Computed values

With r2SCAN, we obtain for Vac_{Ta}⁰ in TaAl in P6_3/mmc (simulation box of 36 atoms) a mean outward relaxation of the nearest neighbours around the defect of -0.019 Å and a maximum displacement of a host atom from its unrelaxed position of 0.037 Å.